Computed values

crystal & space group & system & method & remark & result \\
\hline
In$_2$AlAsSe$_3$ & P1 & temperature: 300 & Boltzmann equation in r2SCAN+rVV10 & - & directionally averaged lattice thermal conductivity κ$_L$ at 300 K from the r2SCAN phonon BTE 5.38 W/mK; minimum principal component of κ$_{ph}$(300 K) from the BTE at the r²SCAN level 4.88 W/mK; ratio of largest to smallest principal lattice thermal conductivity at 300 K from the phonon Boltzmann equation at the r²SCAN level 1.18; mode-averaged phonon linewidth normalized by frequency at 300 K in r2SCAN with van der Waals corrections 1.0 % \\
CuGaTeSe & Pmm2 & temperature: 300 & Boltzmann equation in r2SCAN & without scattering by electrons & directionally averaged lattice thermal conductivity κ$_L$ at 300 K from the r2SCAN phonon BTE 9.48 W/mK; minimum principal component of κ$_{ph}$(300 K) from the BTE at the r²SCAN level 7.95 W/mK; ratio of largest to smallest principal lattice thermal conductivity at 300 K from the phonon Boltzmann equation at the r²SCAN level 1.30 \\
ZnIn$_2$SnP$_4$ & I$\bar{4}$ & temperature: 300 & Boltzmann equation in r2SCAN & - & directionally averaged lattice thermal conductivity κ$_L$ at 300 K from the r2SCAN phonon BTE 39.75 W/mK; minimum principal component of κ$_{ph}$(300 K) from the BTE at the r²SCAN level 38.22 W/mK; ratio of largest to smallest principal lattice thermal conductivity at 300 K from the phonon Boltzmann equation at the r²SCAN level 1.06; mean relative phonon linewidth at 300 K (BTE, r2SCAN) 0.33 %; off-diagonal share of the lattice thermal conductivity at 300 K from r2SCAN Boltzmann transport 0.14 % \\
Cd$_2$ZnS$_3$ & Cmc2$_1$ & temperature: 300 & Boltzmann equation in r2SCAN+rVV10 & - & directionally averaged lattice thermal conductivity κ$_L$ at 300 K from the r2SCAN phonon BTE 7.97 W/mK; minimum principal component of κ$_{ph}$(300 K) from the BTE at the r²SCAN level 7.50 W/mK; ratio of largest to smallest principal lattice thermal conductivity at 300 K from the phonon Boltzmann equation at the r²SCAN level 1.13; mode-averaged phonon linewidth normalized by frequency at 300 K in r2SCAN with van der Waals corrections 0.9 % \\
CuMgInTe$_3$ & C222$_1$ & temperature: 300 & Boltzmann equation in r2SCAN & - & directionally averaged lattice thermal conductivity κ$_L$ at 300 K from the r2SCAN phonon BTE 6.65 W/mK; minimum principal component of κ$_{ph}$(300 K) from the BTE at the r²SCAN level 5.58 W/mK; ratio of largest to smallest principal lattice thermal conductivity at 300 K from the phonon Boltzmann equation at the r²SCAN level 1.32; mode-averaged phonon linewidth normalized by frequency at 300 K with the r2SCAN meta-GGA 1.4 %; off-diagonal share of the lattice thermal conductivity at 300 K from r2SCAN Boltzmann transport 1.58 % \\
ScTe$_5$ & P$\bar{1}$ & temperature: 300 & Boltzmann equation in r2SCAN+rVV10 & relaxed again to a b axis 9% shorter than its try's & directionally averaged lattice thermal conductivity κ$_L$ at 300 K from the r2SCAN phonon BTE 0.74 W/mK; smallest principal value of the lattice thermal conductivity tensor at 300 K calculated with the r²SCAN functional 0.51 W/mK; maximum-to-minimum directional phonon thermal conductivity ratio at 300 K from the r²SCAN functional 2.08; mode-averaged phonon linewidth normalized by frequency at 300 K with the r2SCAN meta-GGA 4.0 %; off-diagonal share of the lattice thermal conductivity at 300 K from r2SCAN Boltzmann transport 16.37 % \\
Ag$_2$MgSiSe$_4$ & I$\bar{4}$ & temperature: 300 & Boltzmann equation in r2SCAN & - & directionally averaged lattice thermal conductivity κ$_L$ at 300 K from the r2SCAN phonon BTE 0.51 W/mK; minimum principal component of κ$_{ph}$(300 K) from the BTE at the r²SCAN level 0.46 W/mK; ratio of largest to smallest principal lattice thermal conductivity at 300 K from the phonon Boltzmann equation at the r²SCAN level 1.17; mean relative phonon linewidth at 300 K (BTE, r2SCAN) 5.48 %; off-diagonal share of the lattice thermal conductivity at 300 K from r2SCAN Boltzmann transport 27.25 % \\
GaAlSb$_2$ & I$\bar{4}$2d & temperature: 300 & Boltzmann equation in r2SCAN & - & directionally averaged lattice thermal conductivity κ$_L$ at 300 K from the r2SCAN phonon BTE 42.77 W/mK; minimum principal component of κ$_{ph}$(300 K) from the BTE at the r²SCAN level 40.56 W/mK; ratio of largest to smallest principal lattice thermal conductivity at 300 K from the phonon Boltzmann equation at the r²SCAN level 1.08; mean relative phonon linewidth at 300 K (BTE, r2SCAN) 0.42 %; off-diagonal share of the lattice thermal conductivity at 300 K from r2SCAN Boltzmann transport 0.37 % \\
Ga$_4$SnSb$_2$Se & I$\bar{4}$ & temperature: 300 & Boltzmann equation in r2SCAN+rVV10 & - & directionally averaged lattice thermal conductivity κ$_L$ at 300 K from the r2SCAN phonon BTE 8.69 W/mK; minimum principal component of κ$_{ph}$(300 K) from the BTE at the r²SCAN level 7.92 W/mK; ratio of largest to smallest principal lattice thermal conductivity at 300 K from the phonon Boltzmann equation at the r²SCAN level 1.15; mean relative phonon linewidth at 300 K (BTE, r2SCAN) 1.00 %; off-diagonal share of the lattice thermal conductivity at 300 K from r2SCAN Boltzmann transport 1.00 % \\
Ag2MgSiTe4 & I-42m & - & Boltzmann equation in r2SCAN & - & directionally averaged lattice thermal conductivity κ$_L$ at 300 K from the r2SCAN phonon BTE 1.20 W/mK; minimum principal component of κ$_{ph}$(300 K) from the BTE at the r²SCAN level 0.95 W/mK; ratio of largest to smallest principal lattice thermal conductivity at 300 K from the phonon Boltzmann equation at the r²SCAN level 1.39; mean relative phonon linewidth at 300 K (BTE, r2SCAN) 3.86 %; off-diagonal share of the lattice thermal conductivity at 300 K from r2SCAN Boltzmann transport 7.48 % \\
HgCd2S3 & Cmc21 & temperature: 300 & Boltzmann equation in r2SCAN & - & directionally averaged lattice thermal conductivity κ$_L$ at 300 K from the r2SCAN phonon BTE 1.61 W/mK; minimum principal component of κ$_{ph}$(300 K) from the BTE at the r²SCAN level 1.48 W/mK; ratio of largest to smallest principal lattice thermal conductivity at 300 K from the phonon Boltzmann equation at the r²SCAN level 1.20; mode-averaged phonon linewidth normalized by frequency at 300 K with the r2SCAN meta-GGA 2.5 %; proportion of the phonon thermal conductivity due to interband tunnelling at 300 K in r2SCAN 7.25 % \\
Cd2SeS & I-42d & temperature: 300 & Boltzmann equation in r2SCAN & - & directionally averaged lattice thermal conductivity κ$_L$ at 300 K from the r2SCAN phonon BTE 7.74 W/mK; smallest principal value of the lattice thermal conductivity tensor at 300 K calculated with the r²SCAN functional 7.73 W/mK; maximum-to-minimum directional phonon thermal conductivity ratio at 300 K from the r²SCAN functional 1; mode-averaged phonon linewidth normalized by frequency at 300 K with the r2SCAN meta-GGA 2.2 %; off-diagonal share of the lattice thermal conductivity at 300 K from r2SCAN Boltzmann transport 1.68 % \\